First-principles data

In_5/MgO(100) (clean surface) (putative global minimum, unreacted with the surface) was studied in PBEsol (remark: the same calculation in r2SCAN+rVV10 missed its lab check), where its energy per atom to break the cluster up completely into isolated adatoms on the surface equals 1.14 eV, its E_detach (one atom to an isolated adatom) equals 0.91 eV, its average binding energy per atom of the supported cluster, free-atom reference (positive = bound) equals 1.91 eV and its energy to split into supported clusters of 3 and 2 atoms equals 1.82 eV. The etch step (*N)2(*NH)GeF + HF(g) + H2O(g) → (*N)2GeF2···*NH2 + H2O(g) (HF adding across the Ge-N back bond (to *NH), with H2O as the proton's relay; Ge in place of the reacting Si atom) on β-Si₃N₄(0001) slab capped with 6.0 NH₂/nm² and 6.0 NH/nm² (cell area 1.50 nm²) was studied in r²SCAN+rVV10, where its length of the newly formed Ge–F bond in the product equals 1.83 Å and its length of the newly formed N–H bond in the product equals 1.05 Å. Within r²SCAN+rVV10, the etch step (*Si)3SiCl + Cl(g) → (*Si)2SiCl2 + *Si• (Cl• breaking the Si-Si back bond) on Si(111) terminated with one Cl per outermost Si atom (1.15 nm² supercell) (remark: this method missed its lab check on barriers; its electronic state is in doubt; semilocal DFT tends to lower or remove radicals' barriers; the etchant has already bound at the start; the saddle may be that of another motion) is found to have an activation energy from the initial state of 0.18 eV and an overall barrier (largest rise from any state to a later one) of 0.18 eV. Within r²SCAN+rVV10, an Y dopant on a Mo site (Y_Mo) in 2H-MoSe₂ (space group P6₃/mmc, No. 194) is found to have a QTAIM charge of the Y atom with the defect in the -2 charge state of 1.67 e and a QTAIM charge of the Y atom with the defect in the -3 charge state of 1.65 e. Within HSE06 on r²SCAN geometries, a Ga atom (bonded to 4 O at 1.82 to 1.85 Å) in amorphous InGaZnO₄ with a low mass density of 5.24 g cm⁻³ (defect-free, melt-quenched sample 1) (remark: such values missed their lab check; a learned potential made the glass) is found to have a gallium-71 quadrupolar coupling C_Q of 12.4 MHz. Within ωB97M-V/C-PCM//B3LYP-D4, the aqueous cleavage of the Ge-N bond of Ge(OH)3-NHGeH3 (a cluster model of germanium oxynitride) by acid hydrolysis with H3O⁺ (associative pathway, 3 additional explicit waters, etchant concentration 1 mol/L) (remark: this method missed its lab check; in ωB97M-V/SMD it lies below a neighboring minimum, so is no barrier from that side) is found to have a TS2 free energy referenced to the free reactants (H-transfer step, T = 25 °C) of 2.6 kJ/mol. Within LAK on r²SCAN geometries, an O atom (bonded to 4 In; 2.97 Å from the defect) at an O vacancy (charge 0; the missing O was bonded to 3 In and 1 Zn; nearest metals Zn at 1.9 Å, In at 2.0 Å, In at 2.1 Å, In at 2.3 Å and In at 3.7 Å) in amorphous In-Ga-Zn oxide (In:Ga:Zn = 4:1:1) (remark: such values missed their lab check; a learned potential made the glass; it may ionize in a larger cell) is found to have an oxygen-17 quadrupolar coupling C_Q of 1.81 MHz. the reaction Pt(MeCp)(CH3)3(g) + SiH2I2(g) → PtSi(s) + cyclo[C(CH2)CHCHCHCH](g) + 3/2 C2H4(g) + 2 H2(g) + 2 HI(g) was studied in rev-vdW-DF2 (remark: this method missed its lab check, putting depositions too far uphill), where its ZPE-uncorrected reaction energy (electronic energies only) equals 1.42 eV, its reaction free energy at 200 °C with each gas at 1 bar equals -1.84 eV, its reaction free energy at 300 °C with each gas at 1 bar equals -2.39 eV and its reaction free energy at 400 °C with each gas at 1 bar equals -2.95 eV. A Li interstitial (Liᵢ) in AlN (+1 charge state, 1 × 10²⁰ defects per cm³, at 300 K within the relaxation time approximation, excluding scattering by free carriers) was studied in HSE06 (partly with r²SCAN force constants) + T-matrix and Boltzmann transport (remark: the same calculation in r2SCAN missed its lab check on dopants that give free carriers; the defect's scattering is probably a little low), where its ν at 50% cumulative κL equals 4.1 THz and its MFP below which phonons contribute 50% of the lattice thermal conductivity equals 510 nm. the bond scission of adsorbed CCHCHCCHO that gives CCHCHCCO* and H* on rhodium (211) was studied in rev-vdW-DF2 (remark: not checked against measurements), where its reaction energy E_rxn, non-interacting separate adsorbates equals -0.05 eV. A C atom (in CH2F; bonded to 2 H and F, and to Si of the surface) of reacted CH2F2 (split into CH2F (on Si) and F (on Si)) on bare, unpassivated NiSi(010) (space group No. 62, Pnma setting, b shortest) (adsorption density 0.89 nm⁻²) was studied in r²SCAN+rVV10 (remark: the thin slab distorts; the surface is metastable, as it has a lower form; other products may be lower), where its carbon–hydrogen bond length equals 1.09 Å, its carbon–fluorine bond length equals 1.41 Å, its d(C–Si_surf) equals 1.91 Å and its z coordinate relative to the highest non-hydrogen atom of the slab without adsorbate equals 2.0 Å. Within transition-state theory on rev-vdW-DF2//r²SCAN+rVV10, bis(ethylbenzene)molybdenum adsorbed on non-crystalline SiO₂ with 4.1 surface OH groups per square nanometer (surface cell area 1.45 nm²) (remark: not checked against measurements; one patch of a glass that a learned potential made; the slab has a lower form) is found to have an Arrhenius activation energy Ea,des for desorption of the intact molecule, T = 250 °C of 0.93 eV, a base-10 logarithm of the rate constant for desorption of the intact molecule in s⁻¹ at 150 °C of 7.4, a base-10 logarithm of the rate constant for desorption of the intact molecule in s⁻¹ at 250 °C of 9.5, a base-10 logarithm of the rate constant for desorption of the intact molecule in s⁻¹ at 350 °C of 10.9 and a base-10 logarithm of the rate constant for desorption of the intact molecule in s⁻¹ at 450 °C of 11.9. a vacancy of Pb paired with a vacancy of O at the 180° domain wall on (100) in tetragonal PbTiO3 (with a and b clamped to SrTiO3, charge 0, defect at (0, 0, 0) and (-0.5, 0, -0.5) of the non-polar parent's cell, one defect per 65 Å² of wall) was studied in HSE06 on r²SCAN+rVV10 geometries (remark: not checked against measurements), where its defect-to-DW binding energy (positive means attraction) equals 0.316 eV and its absolute energy difference between the two domains equals 0.500 eV. Within scalar-relativistic LDA, an isolated pair of neutral Be and Sr atoms (lowest electronic state found, head-on collision, by centre-of-mass energy) (remark: not checked against measurements) is found to have an internuclear separation at closest approach for E = 1 eV of 2.283 Å, an internuclear separation at closest approach for E = 3 eV of 1.837 Å, an internuclear separation at closest approach for E = 10 eV of 1.383 Å, an internuclear separation at closest approach for E = 30 eV of 1.079 Å, an internuclear separation at closest approach for E = 100 eV of 0.782 Å and an internuclear separation at closest approach for E = 300 eV of 0.541 Å. Within rev-vdW-DF2, CH₃CH₂CH₂CH₂ surface species on a NbSi₂(101̄2) slab with silicon termination (remark: this method missed its lab check) is found to have a formation energy relative to CH₄(g) and H₂(g) of 1.66 eV. Within r²SCAN+rVV10, AlEt3 adsorbed on bare β-Ga2O3(010) (molecular adsorption, coverage 0.73 nm⁻²) (remark: not checked against measurements; partly dissociated, with a bond stretched by over 18%; counts from the monomer, though the vapour can be largely dimers; the surface is metastable, as it has a lower form; at best metastable, as a reacted form is lower in r2SCAN+rVV10) is found to have an adsorption energy (negative if bound) of -3.33 eV. Within r²SCAN, Hf_Ni at the (112) APB in NiAl (space group Pm3̄m, No. 221) (rigid-body shift (1/2)[111̄]) (remark: not checked against measurements; the reference site may not be converged; may be too low, as whole planes slid) is found to have a segregation energy at the site closest to the fault plane (negative = bound) of -1.566 eV. The recoil ejection of HfF from the surface of fluorinated monoclinic HfO2(001), with 7.6 bridging F per nm² (kick along the outward normal to the group HfF as a whole with ligands that it shared with its neighbours, which has 4 Hf-O, 1 Hf-F and 1 F-Hf bonds to the surface and whose Hf lies 1.13 Å below the highest atom, 1.06 nm² cell at 0 K, one trajectory after a recoil of 14.26 eV) was studied in r²SCAN molecular dynamics (remark: may be off, as the trajectory didn't conserve energy well), where its net spin moment inside the atomic spheres of the HfF at 184.87 fs equals 0.00 μB and its net spin moment inside the atomic spheres of the HfF at 247.78 fs equals 0.00 μB. A Cl atom (bonded to Al of the surface) of reacted HCl (split into Cl (on Al) and H (on O)) on bare, unpassivated amorphous Al₂O₃ (adsorption density 0.90 nm⁻²) was studied in r²SCAN on r²SCAN+rVV10 geometries (remark: one small patch, and a learned potential made the glass; other products may be lower), where its initial-state Bader charge of Cl (no core hole) equals -0.82 e, its Bader charge of Cl with the core hole (hole charge included) equals 0.04 e and its Bader electrons gained by the adsorbate upon core-hole creation (overestimates the charge transfer) equals 0.14. Within HISS, a Ta dopant on a Si site (Ta_Si) in 4H-SiC (space group P6₃mc, No. 186) (at the k site of Si, total magnetic moment 0 μ_B for q = +1 and 1 μ_B for q = 0) (remark: such values missed their lab check) is found to have a Franck–Condon energy EFC in final charge state +1, from the ground-state geometry of initial charge state 0 of 0.41 eV, a Huang–Rhys S of the final charge state +1 after a vertical transition at the geometry of charge state 0 of 9.9, a 1D effective phonon energy ħΩ, charge +1, +1/0 CCD of 35 meV, a Franck–Condon energy EFC in final charge state 0, from the ground-state geometry of initial charge state +1 of 0.37 eV, a Huang–Rhys S of the final charge state 0 after a vertical transition at the geometry of charge state +1 of 9.3 and a 1D effective phonon energy ħΩ, charge 0, +1/0 CCD of 33 meV. the reaction TiBr4* + Si* → TiBr3* + SiBr* on Si-terminated TiSi(210) (axes b < c < a) was studied in rev-vdW-DF2 (remark: this method puts whole depositions too far uphill), where its reaction energy E_rxn, non-interacting separate adsorbates equals 0.00 eV. Within r²SCAN, an O atom (bonded to 1 In and 3 Zn; 3.59 Å from the defect) at interstitial H (charge -1; as H on metal; nearest metals Zn at 1.7 Å, Zn at 1.7 Å, Zn at 2.6 Å, In at 3.0 Å and Zn at 3.1 Å) in amorphous In-Zn oxide (In:Zn = 1:3) (remark: such values missed their lab check; a learned potential made the glass; usually not the lowest form at this charge; includes a lasting rearrangement of the glass) is found to have an oxygen-17 quadrupolar coupling C_Q of -3.05 MHz and an asymmetry ηQ of the quadrupole coupling tensor of 0.25. The reaction Hf(NEtMe)4 → Hf(NEtMe)3* + NEtMe* (Hf(NEtMe)4 = tetrakis(ethylmethylamido)hafnium) on amorphous Ta2O5 with 4.7 OH per nm² (1.27 nm² cell) was studied in rev-vdW-DF2//r²SCAN+rVV10 (remark: r2SCAN+rVV10 missed its lab check on barriers; crowded by its periodic images; one patch of a glass that a learned potential made; other bonds change too; the slab has a lower form), where its activation barrier relative to the adsorbed state equals 0.57 eV. the protonolysis reaction ScCl₃ + (CH₃)₂NNH₂ → Sc(CH₃N(CH₃)NH)Cl₂ + HCl in the gas phase was studied in PW6B95-D3(BJ)//ωB97X-D3(BJ) (remark: the same calculation in ωB97M-V missed its lab check on transition metals' reaction enthalpies), where its ΔrH(298 K) equals 13.0 kJ/mol. The reaction Si-O + HF → Si-F + H-O of one molecule with one Si-O bond in Si₃₀C₁₀O₅₅H₃₀ supercell representing OSG (SiCOH) with 1 terminal methyl per 3 Si (averaged over 3 representative bonds) was studied in rev-vdW-DF2 on r²SCAN+rVV10 geometries (remark: the same calculation in r2SCAN+rVV10 missed its lab check on reaction energies; the glass is a bond-switching model), where its reaction energy relative to the gas-phase molecule and the pristine glass (negative = exothermic) equals 0.07 eV. The reaction Hf(OtBu)4 → Hf(OtBu)3* + OtBu* (Hf(OtBu)4 = tetrakis(tert-butoxo)hafnium) on hydroxylated monoclinic ZrO2(-111), with 4.5 bridging OH per nm² (1.33 nm² cell) was studied in r²SCAN+rVV10 (remark: this method missed its lab check on barriers; a lower path may exist; crowded by its periodic images; includes a rearrangement of the surface; the saddle may be that of another motion), where its activation barrier relative to the adsorbed state equals 1.04 eV. An O atom (of a hydroxyl; neighbours Ga at 1.94 Å (which has 4 O), Zn at 2.19 Å (5 O), Zn at 2.31 Å (4 O); H at 0.973 Å; 0.97 Å from the defect) at interstitial H (charge +1; as a hydroxyl; nearest metals Zn at 2.4 Å, Ga at 2.5 Å, In at 2.7 Å, Zn at 2.8 Å and Ga at 3.1 Å) in amorphous oxide with a metal composition of In:Ga:Zn = 2:1:1 was studied in LAK ΔSCF on r²SCAN geometries (remark: a learned potential made the glass; without the cell's charged background, about 0.2 eV higher per unit of positive charge), where its XPS chemical shift ΔEb of the O 1s level relative to its mean in the defect-free film equals 2.00 eV. Within r²SCAN-D4//ωB97X-D3(BJ), the gas-phase reaction Ru(C2H5)Cp(CO)2 + SiCl(OSiH3)3 → RuCpCl(CO)2 + Si(OSiH3)3(CH2CH3) (second reactant: a molecular model of a chloride; surface modeled: silica) (remark: not checked against measurements) is found to have a ΔrH(298 K) of 8.4 kJ/mol. The reaction Ti-O + H2O → Ti-OH + H-O of one molecule with one Ti-O bond in a-TiO₂ (one bond selected for low ETS, r = 1.88 Å, CN(attacked Ti) = 5 O, CN(leaving O) = 3 Ti, θ(Ti–O–Ti) = 101° and 127° relative to the bond) was studied in r²SCAN on r²SCAN+rVV10 geometries (remark: not checked against measurements; a learned potential made the glass; other bonds change too; the search is unsure in glasses with a metal), where its E(pre-reaction complex) − E(empty glass) − E(free molecule) equals -0.75 eV. An O atom (bonded to 2 In and 1 Ga; 2.76 Å from the defect) at interstitial H (charge -1; as H on metal; nearest metals Zn at 1.7 Å, In at 2.0 Å, In at 2.6 Å, Zn at 3.0 Å and Ga at 3.1 Å) in amorphous In-Ga-Zn oxide (In:Ga:Zn = 1:2:1) was studied in r²SCAN (remark: such values missed their lab check; a learned potential made the glass; usually not the lowest form at this charge), where its oxygen-17 quadrupolar coupling C_Q equals 4.37 MHz and its asymmetry ηQ of the quadrupole coupling tensor equals 0.10. Within ωB97M-V/C-PCM//B3LYP-D4 with no outer waters, the ligand-exchange equilibrium [MoO₂(OH)₂(H₂O)] + C₆H₆O₂ ⇌ [MoO₂(C₆H₅O₂)(OH)(H₂O)] + H₂O in water (ligand, in any protonation state: catecholate) (remark: not checked against measurements, and ωB97M-V/SMD's mean absolute error on binding constants is 8.1 log units) is found to have a base-10 logarithm of the equilibrium constant at 25 °C of 0.8. the aqueous cleavage of the Si-Ge bond of SiF3-GeH3 (a cluster model of SiGe) by HF2⁻ (3 further explicit waters, etchant at 1 mol/L, associative path) was studied in ωB97M-V/C-PCM//B3LYP-D4 (remark: this method missed its lab check), where its relative free energy ΔG of the bond-cleaved intermediate Int3 bearing a new group on the centre at 25 °C (separated reactants taken as zero) equals -2.6 kJ/mol and its fourth transition-state free energy with respect to infinitely separated reactants (2 hydrogen transfers, 25 °C) equals 4.8 kJ/mol.